Calculated properties

When the second transition structure in the aqueous cleavage of the silicon-silicon bond of Si(SiH3)(OH)2-SiH3 (a cluster model of silicon) by water (1 further explicit water, in pure water, associative path; at this point: Si-Si breaks and H transfer) is calculated with ωB97M-V/SMD//B3LYP-D4, the Si-Si Wiberg bond order (bond to the leaving group) is 0.26, the intrinsic atomic orbital charge on the central Si is 1.43 e and the intrinsic atomic orbital charge on the leaving Si is -0.22 e.
When the first transition state in the aqueous oxidation of the Si-Si bond of SiF3-SiH2BH3⁻ (a cluster model of boron-doped silicon) by H2O2 (3 further explicit waters, etchant at 1 mol/L, multistep oxidation; at this point: Si-O forms and H transfer) is calculated with ωB97M-V/SMD//B3LYP-D4, the Si-Si Wiberg bond order (bond to the leaving group) is 0.91, the intrinsic atomic orbital charge on the central Si is 1.59 e, the intrinsic atomic orbital charge on the leaving Si is 0.26 e and the Si-O Wiberg bond order (forming bond) is 0.36.
When the third transition state in the aqueous cleavage of the Si-Si bond of SiH2-Si on an edge of a ten-atom cage cut from silicon and capped with H, as on a (100) face (a cluster model of silicon) by HF (3 further explicit waters, etchant at 1 mol/L, associative path; at this point: H transfer) is calculated with ωB97M-V/SMD//B3LYP-D4, the Si-Si Wiberg bond order (bond to the leaving group) is 0.05, the intrinsic atomic orbital charge on the central Si is 0.90 e and the intrinsic atomic orbital charge on the leaving Si is -0.21 e.
When the second transition state in the aqueous cleavage of the Si-Si bond of SiH(OSiH3)(SiH3)-SiH3 (a cluster model of silicon's native oxide) by HF2⁻ with NH4⁺ (3 further explicit waters, etchant at 1 mol/L, its parts already together, associative path; at this point: Si-Si breaks) is calculated with ωB97M-V/SMD//B3LYP-D4, the Si-Si Wiberg bond order (bond to the leaving group) is 0.26, the intrinsic atomic orbital charge on the central Si is 1.17 e and the intrinsic atomic orbital charge on the leaving Si is -0.19 e.
We ran ωB97M-V/SMD//B3LYP-D4 on the third transition state in the aqueous cleavage of the Si-Si bond of SiF-Si at a corner of a ten-atom cage cut from silicon and capped with H, as on a (111) face (a cluster model of silicon) by HF2⁻ with NH4⁺ (3 further explicit waters, etchant at 1 mol/L, its parts already together, associative path; at this point: 2 H transfers) and found that its Si-Si Wiberg bond order (bond to the leaving group) is 0.03, its intrinsic atomic orbital charge on the central Si is 1.15 e and its intrinsic atomic orbital charge on the leaving Si is -0.06 e.
We ran ωB97M-V/SMD//B3LYP-D4 on the first transition state in the aqueous cleavage of the Si-Si bond of Si(OH)3-Si(GeH3)3 (a cluster model of SiGe) by HF (3 further explicit waters, etchant at 1 mol/L, associative path; at this point: Si-F forms and H transfer) and found that its Si-Si Wiberg bond order (bond to the leaving group) is 0.86, its intrinsic atomic orbital charge on the central Si is 1.58 e, its intrinsic atomic orbital charge on the leaving Si is -0.12 e and its Si-F Wiberg bond order (forming bond) is 0.20.
We ran ωB97M-V/SMD//B3LYP-D4 on the first transition state in the aqueous oxidation of the Si-Si bond of SiH2F-SiH3 (a cluster model of silicon) by peracetic acid with HF (3 further explicit waters, etchant at 1 mol/L, its parts already together, multistep oxidation; at this point: Si-O forms and H transfer) and found that its Si-Si Wiberg bond order (bond to the leaving group) is 0.95, its intrinsic atomic orbital charge on the central Si is 0.90 e, its intrinsic atomic orbital charge on the leaving Si is 0.33 e and its Si-O Wiberg bond order (forming bond) is 0.27.
We ran ωB97M-V/SMD//B3LYP-D4 on the first intermediate in the aqueous cleavage of the Si-Si bond of SiH-Si at a corner of a ten-atom cage cut from silicon and capped with H, as on a (111) face (a cluster model of silicon) by water (helped by H3PO4) (3 further explicit waters, etchant at 1 mol/L, associative path; at this point: adduct) and found that its Si-Si Wiberg bond order (bond to the leaving group) is 0.39, its intrinsic atomic orbital charge on the central Si is 0.58 e, its intrinsic atomic orbital charge on the leaving Si is -0.19 e and its Si-O Wiberg bond order (new bond) is 0.62.